According to r²SCAN+D3(BJ), C6H6N2OS2 in P2_1, #4 has a longest distance from H to its first shell of neighbours of 1.084 Å.